{"compound": "Rb2NaMgF6", "space_group": "Fm-3m", "method": "PET-MAD-S 1.6 (machine-learned potential)", "lowest zone-centre optic mode frequency (negative when imaginary) [cm⁻¹]": 70.37}
{"compound": "ZnHg4S2Te3", "space_group": "R3m", "system": "using the Cd4ZnS2Te3 cell parameters", "method": "DFT (PBEsol)", "lowest zone-centre optic mode frequency (negative when imaginary) [cm⁻¹]": 14.72}
{"compound": "Ge3N2", "space_group": "R-3m", "method": "PET-OMat-S (machine-learned potential)", "lowest zone-centre optic mode frequency (negative when imaginary) [cm⁻¹]": -149.4}
{"compound": "YFI2", "space_group": "P6_3/mmc", "method": "HSE06+D3", "lowest zone-centre optic mode frequency (negative when imaginary) [cm⁻¹]": 11.52}
{"compound": "NbPO5", "space_group": "P4/nmm", "system": "+0.8% biaxial strain in the (100) plane", "method": "SevenNet-0+D3(BJ) (machine-learned potential)", "lowest zone-centre optic mode frequency (negative when imaginary) [cm⁻¹]": -31.09}
{"compound": "Ag2LaGeSi", "space_group": "I4mm", "system": "(001) plane strained biaxially by -1.2%", "method": "SevenNet-0 (machine-learned potential)", "lowest zone-centre optic mode frequency (negative when imaginary) [cm⁻¹]": 80.04}
{"compound": "MoV2TaS6", "space_group": "R3", "system": "under an applied pressure of 5 GPa", "method": "DFT (r2SCAN)", "lowest zone-centre optic mode frequency (negative when imaginary) [cm⁻¹]": 66.39}
{"compound": "Ga5P4As", "space_group": "Imm2", "method": "DFT (r2SCAN)", "lowest zone-centre optic mode frequency (negative when imaginary) [cm⁻¹]": 77.88, "mean phonon thermal conductivity κph at a temperature of 300 K [W/m·K]": 48.27, "orientation-averaged phonon thermal conductivity at room temperature for isotopically pure material [W/m·K]": 50.31}
{"compound": "2H-PbI2", "method": "r2SCAN+rVV10", "lowest zone-centre optic mode frequency (negative when imaginary) [cm⁻¹]": 59.34, "mean phonon thermal conductivity κph at a temperature of 300 K [W/m·K]": 0.856, "300 K lattice thermal conductivity (LTC) transverse to the c axis [W/m·K]": 1.067, "lattice thermal conductivity parallel to c (300 K) [W/m·K]": 0.436, "orientation-averaged phonon thermal conductivity at room temperature for isotopically pure material [W/m·K]": 0.857}
{"compound": "SrGa4O7", "space_group": "C2/c", "method": "hybrid DFT (HSE06)", "lowest zone-centre optic mode frequency (negative when imaginary) [cm⁻¹]": 76.05}
{"compound": "Sn2Ca4SeS7", "space_group": "Pm", "method": "MACE-MPA-0 (machine-learned potential)", "lowest zone-centre optic mode frequency (negative when imaginary) [cm⁻¹]": 57.89}
{"compound": "Cd5ZnMgTe7", "space_group": "Cm", "method": "DFT (PBEsol)", "lowest zone-centre optic mode frequency (negative when imaginary) [cm⁻¹]": 23.20}